Computed values

crystal, system, functional, remark, result
amorphous Ga-Zn mixed oxide with a molar Ga-to-Zn ratio of 1:5, "Ga atom (bonded to 4 O; 3.53 Å from the defect) at an O vacancy holding one H (charge -1; as H on metal; the missing O was bonded to 2 Ga and 1 Zn; nearest metals Ga at 1.6 Å, Zn at 2.0 Å, Ga at 2.9 Å, Zn at 3.0 Å and Zn at 3.3 Å)", r2SCAN, "such values missed their lab check; a learned potential made the glass; metals trap two of the electrons, and in HSE06 such forms are almost never as stable as charge +1", ⁷¹Ga quadrupolar coupling constant C_Q -17.3 MHz; EFG tensor asymmetry 0.73
amorphous Ga-Zn mixed oxide with a molar Ga-to-Zn ratio of 5:1, "Ga atom (bonded to 4 O; to 5 O without the defect; 3.69 Å from the defect) at an O vacancy with one H 3.9 Å away (charge -1; as H on metal; the missing O was bonded to 2 Ga and 2 Zn; the metals nearest to the vacant site are Ga at 1.4 Å, Ga at 1.7 Å, Ga at 2.1 Å, Ga at 3.0 Å and Ga at 3.6 Å)", HSE06 on r2SCAN geometries, such values missed their lab check; a learned potential made the glass; metals trap two of the electrons, ⁷¹Ga quadrupolar coupling constant C_Q -19.1 MHz
amorphous 1:3:2 indium-gallium-zinc oxide, "Ga atom (bonded to 4 O; 3.98 Å from the defect) at interstitial H (charge -1; as a hydroxyl; nearest metals Zn at 2.7 Å, Ga at 2.7 Å, Ga at 2.9 Å, In at 2.9 Å and Ga at 3.2 Å)", LAK on r2SCAN geometries, "such values missed their lab check; a learned potential made the glass; metals trap two of the electrons, and in HSE06 such forms are almost never as stable as charge +1", ⁷¹Ga quadrupolar coupling constant C_Q -11.9 MHz
a-Ga₂O₃, "Ga atom (neighbours O at 1.89, 1.93, 1.96 and 2.01 Å; H at 1.66 Å; nearest metal Ga at 2.68 Å; 1.66 Å from the defect) at interstitial H (charge -1; as H on metal; nearest metals Ga at 1.7 Å, Ga at 1.9 Å, Ga at 2.8 Å, Ga at 3.2 Å and Ga at 3.3 Å)", LAK on r2SCAN geometries, such values missed their lab check; a learned potential made the glass; usually not the lowest form at this charge, ⁷¹Ga quadrupolar coupling constant C_Q -16.9 MHz; EFG tensor asymmetry 0.40